Calculated properties

At the r2SCAN level, Ag6RhF8 (space group R-3m) shows an interband ε2 (0.5 eV) of 2.0, an interband ε2 (0.75 eV) of 6.2, an interband ε2 (1 eV) of 0.52, an interband ε2 (1.25 eV) of 0.02, an interband ε2 (1.5 eV) of 1.2 and an interband ε2 (2 eV) of 1.8.